Simulation summary

Task: estimate the HSE06 on r²SCAN geometries result for an O atom (bonded to 2 In and 2 Zn; 3.49 Å from the defect) at an O vacancy holding two H (charge 0; as one H on metal and a hydroxyl; the missing O was bonded to 3 In; nearest metals In at 2.0 Å, In at 2.1 Å, In at 2.3 Å, Zn at 3.0 Å and Zn at 3.2 Å) in InGaZnO4 with an amorphous structure (remark: such values missed their lab check; a learned potential made the glass; it may ionize in a larger cell; includes a lasting rearrangement of the glass; the sign means little, as η is near 1).
Answer: C_Q (e²qQ/h) of ¹⁷O 2.25 MHz